DFT results

HISS predicts that InGaAl2B2Sb6 (Cm) has a mixing enthalpy with respect to P3m1 InAlBSb3 and P3m1 GaAlBSb3 of 4.630 meV/atom.